Compound; System; Theory; Remark; Result
two-layer InSe in parallel orientation (lower layer AbbA, upper layer BccB); site letters run upward, cations lowercase and anions uppercase, doped between two symmetric gate electrodes, Fermi statistics at 300 K, nuclei fixed; r2SCAN+rVV10; not checked against measurements; "carrier fraction in layer 1 (counted from the bottom) at 3×10¹³ cm⁻² hole doping 0.50; carrier fraction in layer 2 (counted from the bottom) at 3×10¹³ cm⁻² hole doping 0.50; carrier fraction in layer 1 (counted from the bottom) at 1×10¹³ cm⁻² hole doping 0.50; carrier fraction in layer 2 (counted from the bottom) at 1×10¹³ cm⁻² hole doping 0.50; carrier fraction in layer 1 (counted from the bottom) at 0.3×10¹³ cm⁻² hole doping 0.50; carrier fraction in layer 2 (counted from the bottom) at 0.3×10¹³ cm⁻² hole doping 0.50"
AbA BcB-stacked Janus bilayer WSSe (S-W-Se/Se-W-S); site letters run upward, cations lowercase and anions uppercase, doped between two symmetric gate electrodes, Fermi statistics at 300 K, nuclei fixed; DFT (LDA); not checked against measurements; "carrier fraction in layer 1 (counted from the bottom) at 3×10¹³ cm⁻² hole doping 0.46; carrier fraction in layer 2 (counted from the bottom) at 3×10¹³ cm⁻² hole doping 0.54; carrier fraction in layer 1 (counted from the bottom) at 1×10¹³ cm⁻² hole doping 0.45; carrier fraction in layer 2 (counted from the bottom) at 1×10¹³ cm⁻² hole doping 0.55; carrier fraction in layer 1 (counted from the bottom) at 0.3×10¹³ cm⁻² hole doping 0.45; carrier fraction in layer 2 (counted from the bottom) at 0.3×10¹³ cm⁻² hole doping 0.55"
2L α-In2Se3 (AbBcA/BaCcB, tetrahedral sides outward); site letters run upward, cations lowercase and anions uppercase, doped between two symmetric gate electrodes, Fermi statistics at 300 K, nuclei fixed; rev-vdW-DF2 with spin-orbit coupling; not checked against measurements; "carrier fraction in layer 1 (counted from the bottom) at 3×10¹³ cm⁻² hole doping 0.53; carrier fraction in layer 2 (counted from the bottom) at 3×10¹³ cm⁻² hole doping 0.47; carrier fraction in layer 1 (counted from the bottom) at 1×10¹³ cm⁻² hole doping 0.54; carrier fraction in layer 2 (counted from the bottom) at 1×10¹³ cm⁻² hole doping 0.46; carrier fraction in layer 1 (counted from the bottom) at 0.3×10¹³ cm⁻² hole doping 0.55; carrier fraction in layer 2 (counted from the bottom) at 0.3×10¹³ cm⁻² hole doping 0.45"
4-layer stack of H-MoTe2 in AbA BcB AbA BcB stacking; site letters run upward, cations lowercase and anions uppercase, doped between two symmetric gate electrodes, Fermi statistics at 300 K, nuclei fixed; rev-vdW-DF2; not checked against measurements; "carrier fraction in layer 1 (counted from the bottom) at 3×10¹³ cm⁻² hole doping 0.23; carrier fraction in layer 2 (counted from the bottom) at 3×10¹³ cm⁻² hole doping 0.27; carrier fraction in layer 3 (counted from the bottom) at 3×10¹³ cm⁻² hole doping 0.16; carrier fraction in layer 4 (counted from the bottom) at 3×10¹³ cm⁻² hole doping 0.33; carrier fraction in layer 1 (counted from the bottom) at 1×10¹³ cm⁻² hole doping 0.15; carrier fraction in layer 2 (counted from the bottom) at 1×10¹³ cm⁻² hole doping 0.36"
MoSe2 (4 layers, stacked AbA BcB CaC AbA); site letters run upward, cations lowercase and anions uppercase, doped between two symmetric gate electrodes, Fermi statistics at 300 K, nuclei fixed; DFT (LDA); not checked against measurements; "carrier fraction in layer 1 (counted from the bottom) at 3×10¹³ cm⁻² hole doping 0.09; carrier fraction in layer 2 (counted from the bottom) at 3×10¹³ cm⁻² hole doping 0.25; carrier fraction in layer 3 (counted from the bottom) at 3×10¹³ cm⁻² hole doping 0.40; carrier fraction in layer 4 (counted from the bottom) at 3×10¹³ cm⁻² hole doping 0.25; carrier fraction in layer 1 (counted from the bottom) at 1×10¹³ cm⁻² hole doping 0.04; carrier fraction in layer 2 (counted from the bottom) at 1×10¹³ cm⁻² hole doping 0.23"
antiparallel MoSe2-on-WSe2 heterobilayer with AbA BaB stacking; stacking order: bottom → top, anions: uppercase, lattices: strained to match, doping: symmetric dual gate, carrier temperature: 300 K, geometry: fixed; rev-vdW-DF2 with spin-orbit coupling; not checked against measurements; "carrier fraction in layer 1 (counted from the bottom) at 3×10¹³ cm⁻² hole doping 0.79; carrier fraction in layer 2 (counted from the bottom) at 3×10¹³ cm⁻² hole doping 0.21; carrier fraction in layer 1 (counted from the bottom) at 1×10¹³ cm⁻² hole doping 0.94; carrier fraction in layer 2 (counted from the bottom) at 1×10¹³ cm⁻² hole doping 0.06; carrier fraction in layer 1 (counted from the bottom) at 0.3×10¹³ cm⁻² hole doping 0.97; carrier fraction in layer 2 (counted from the bottom) at 0.3×10¹³ cm⁻² hole doping 0.03"
a 3-layer stack of WSe2 in AbA BcB AbA stacking; sites lettered from the bottom, anions in capitals, doped by two symmetric gates, carriers at 300 K, atoms held fixed; rev-vdW-DF2 with spin-orbit coupling; not checked against measurements; "carrier fraction in layer 1 (counted from the bottom) at 3×10¹³ cm⁻² hole doping 0.31; carrier fraction in layer 2 (counted from the bottom) at 3×10¹³ cm⁻² hole doping 0.37; carrier fraction in layer 3 (counted from the bottom) at 3×10¹³ cm⁻² hole doping 0.31; carrier fraction in layer 1 (counted from the bottom) at 1×10¹³ cm⁻² hole doping 0.23; carrier fraction in layer 2 (counted from the bottom) at 1×10¹³ cm⁻² hole doping 0.53; carrier fraction in layer 3 (counted from the bottom) at 1×10¹³ cm⁻² hole doping 0.23"
α-In2Se3-type In2S3 bilayer with AcBbA BcCaB stacking and the fourfold-coordinated cations of both layers next to the interface; site letters run upward, cations lowercase and anions uppercase, doped between two symmetric gate electrodes, Fermi statistics at 300 K, nuclei fixed; DFT (LDA); not checked against measurements; "carrier fraction in layer 1 (counted from the bottom) at 3×10¹³ cm⁻² hole doping 0.51; carrier fraction in layer 2 (counted from the bottom) at 3×10¹³ cm⁻² hole doping 0.49; carrier fraction in layer 1 (counted from the bottom) at 1×10¹³ cm⁻² hole doping 0.52; carrier fraction in layer 2 (counted from the bottom) at 1×10¹³ cm⁻² hole doping 0.48; carrier fraction in layer 1 (counted from the bottom) at 0.3×10¹³ cm⁻² hole doping 0.54; carrier fraction in layer 2 (counted from the bottom) at 0.3×10¹³ cm⁻² hole doping 0.46"